formula; space group; case; theory; remark; result
ordered PtGe0.5Si0.5; P2_1/m; +1% biaxial strain in the (010) plane; DFT (PBE); -; "a 5.791 Å; b lattice parameter 3.635 Å; lattice parameter c 6.195 Å; D_calc 12.50 g/cm³; mean nearest-neighbour distance 2.465 Å; shortest bond length from Pt to its first coordination sphere 2.423 Å"
Cu2GaO4Sc; P312; -; DFT-LDA; -; hole conductivity effective mass (directional harmonic mean) 3.077 m_0
CrMgO3; Pm-3m; -; DFT (PBEsol); -; E_form -1.9 eV per atom
BaSrGa8; C2/m; -; DFT (PBE); -; average DOS within approximately ±0.2 eV of the Fermi level 0.255 states/eV per atom
Se2Ta; P6_3/mmc; at 2 GPa; PBE+D3(BJ); -; ΔV/V -3.877 %
InGa2Al2P5; R3m; +1.5% biaxial strain in the (11-20) plane; DFT (PBEsol); -; "hole conductivity effective mass (directional harmonic mean) 0.293 m_0; strain energy 4.839 meV atom⁻¹; mean in-plane stress (negative in compression) 2.460 GPa"
ordered PdIn0.5Al1.5; Fmm2; -1% biaxial strain in the (100) plane; DFT (PBEsol); -; volume 17 A^3/atom
CdMnO2; R-3m; +2.4% biaxial strain in the (0001) plane, other dimensions held; DFT (PBEsol); -; computed band gap 0.0 eV
Br3CaHg; R3c; -; r2SCAN meta-GGA; -; computed band gap 0.0 eV
HgSTe4; Pmmn; -; r2SCAN meta-GGA; -; computed band gap 0.0 eV
PtS4Zr; P2/m; -1% biaxial strain in the (100) plane; r2SCAN+rVV10; -; computed band gap 0.7 eV
CCr3N2; Immm; -; DFT (PBE); -; net spin moment 0.8 Bohr magnetons per atom
ErGdO8V2; I-4m2; +1.2% shear strain between [110] and [001]; DFT (PBE); doubtful: the cells may be in different spin or electronic states, so their differences needn't come from the stated change; strain energy -26.04 meV atom⁻¹
ordered KTa0.5Nb0.5O3; Amm2; -0.75% biaxial strain in the (001) plane; PET-MAD-S 1.6 (machine-learned potential); -; volume 13 A^3/atom
ordered PtSi0.25Ge0.75; Pm; +1% biaxial strain in the (100) plane; r2SCAN meta-GGA; -; average DOS within approximately ±0.2 eV of the Fermi level 0.237 states/eV per atom
BiCl6LiRb2; P4/mmm; -; PET-MAD-S 1.6 (machine-learned potential); -; elastic stiffness coefficient c44 8.13 GPa
Al2As4ScY; I4/mmm; -; DFT (PBE); -; average DOS within approximately ±0.2 eV of the Fermi level 0.261 states/eV per atom
InI; Cmcm; -; PBE0; -; computed band gap 2.4 eV
Nb2ReTi; P2/m; +2.4% biaxial strain in the (001) plane, other dimensions held; PET-OMAD-S (machine-learned potential); -; "strain energy 22.30 meV atom⁻¹; mean in-plane stress (negative in compression) 8.745 GPa"
CuInO2; P-6m2; on the lattice of CuScO2; DFT (PBEsol); -; "mean nearest-neighbour distance 2.092 Å; ⟨d⟩ from the In site to its 5 NNs 2.102 Å"
HfVMo2; P2/m; -; DFT (PBEsol); -; ⟨d⟩ from the Hf site to its 14 NNs 2.939 Å
IrPt3Si4; Pm; -; DFT (PBEsol); -; average DOS within approximately ±0.2 eV of the Fermi level 0.239 states/eV per atom
ordered RuGe0.25Si0.75; R3; +4.5% uniaxial strain along [0001], other dimensions held; DFT (PBEsol); -; "strain energy 29.81 meV atom⁻¹; uniaxial normal stress (compression negative) 15.40 GPa"
Cl5Cs3Zn; I4/mcm; +1.5% uniaxial strain along [110]; DFT (PBE); -; effective mass of electrons 0.43 m_0